First-principles data

Compound & Space group & Method & Remark & Result \\
\hline
CaCu2SiO4 & I-42m & hybrid DFT (HSE06) & doubtful: it relaxed to a cell whose proportions differ from the given one's by over 8% & elastic Debye temperature 381.5 K \\
Ba2Hf3S8 & C2/m & GLLB-SC & - & calculated band gap 3.21 eV \\